{"compound": "YAlN₂", "space_group": "P2/m", "system": "with the lattice vectors of ScAlN₂", "method": "HSE06 hybrid DFT", "calculated bandgap [eV]": 1.21}
{"compound": "ordered Ga₀.₂₅Al₀.₇₅N", "space_group": "R3m", "system": "+2% (0001) biaxial strain", "method": "r2SCAN meta-GGA", "strain along the (0001) plane normal [%]": -0.712}